H₂SeTh (space group No. 59) was studied in r2SCAN shifted to the HSE06 gap, where its refractive index at 589 nm (along a) equals 3.12, its refractive index at 589 nm (along b) equals 3.13 and its refractive index at 589 nm (along c) equals 3.33.
Within r2SCAN shifted to the HSE06 gap + SOC, CaYb(CN$_{2}$)Cl$_{2}$ (space group Cm) is found to have a refractive index at 589 nm (at 26° from c) of 1.92, a refractive index at 589 nm (along b) of 1.95 and a refractive index at 589 nm (at 18° from a) of 2.19.
Within r2SCAN+U shifted to the HSE06 gap, HgMnTeO6 (space group P312) is found to have a refractive index at 589 nm (across c) of 2.40 and a refractive index at 589 nm (along c) of 2.25.
Within r2SCAN+rVV10 shifted to the HSE06 gap, Sr$_{8}$AsP$_{3}$Br$_{4}$ (space group R$\bar{3}$m) is found to have a refractive index at 589 nm (across c) of 2.60 and a refractive index at 589 nm (along c) of 2.48.
Within r2SCAN shifted to the HSE06 gap, the samarium gold oxide Sm$_{3}$AuO$_{6}$ (space group P$\bar{1}$) is found to have a refractive index at 589 nm (at 39° from a) of 2.00, a refractive index at 589 nm (at 29° from c) of 2.21 and a refractive index at 589 nm (at 17° from b) of 2.30.
Within r2SCAN+rVV10 shifted to the HSE06 gap, C$_{12}$H$_{14}$ClN$_{3}$ (space group P$\bar{1}$) is found to have a refractive index at 589 nm (at 33° from b) of 1.58, a refractive index at 589 nm (nearly perpendicular to the ab plane) of 1.84 and a refractive index at 589 nm (at 32° from a) of 3.37.
Within r2SCAN+rVV10 shifted to the HSE06 gap, C$_{9}$H$_{8}$N$_{2}$S$_{5}$ (space group P$\bar{1}$) is found to have a refractive index at 589 nm (at 27° from b) of 1.79, a refractive index at 589 nm (at 27° from a) of 2.12 and a refractive index at 589 nm (at 51° from c) of 2.47.
PbBrCl (lead bromide chloride) (space group R$\bar{3}$m) was studied in r2SCAN+rVV10 shifted to the HSE06 gap, where its refractive index at 589 nm (across c) equals 2.24 and its refractive index at 589 nm (along c) equals 2.12.
the barium neptunium tantalum oxide Ba$_{2}$NpTaO$_{6}$ (space group C2/m) was studied in r2SCAN shifted to the HSE06 gap, where its refractive index at 589 nm (at 46° from c) equals 1.95, its refractive index at 589 nm (at 11° from a) equals 2.57 and its refractive index at 589 nm (along b) equals 2.78.
Within r2SCAN+rVV10 shifted to the HSE06 gap, C$_{16}$H$_{12}$CuN$_{8}$ (space group C2/c) is found to have a refractive index at 589 nm (at 24° from c) of 1.65, a refractive index at 589 nm (along b) of 1.67 and a refractive index at 589 nm (at 15° from a) of 1.87.
Cu$_{2}$Ti$_{3}$W(PO$_{4}$)$_{6}$ (space group P1) was studied in r2SCAN+U shifted to the HSE06 gap, where its refractive index at 589 nm (at 17° from b) equals 1.85, its refractive index at 589 nm (at 13° from a) equals 1.91 and its refractive index at 589 nm (nearly perpendicular to the ab plane) equals 2.08.
Within r2SCAN shifted to the HSE06 gap, the yttrium aluminum nitride YAl$_{7}$N$_{8}$ (space group Cm) is found to have a refractive index at 589 nm (nearly perpendicular to the ab plane) of 2.13, a refractive index at 589 nm (along b) of 2.13 and a refractive index at 589 nm (at 3° from a) of 2.14.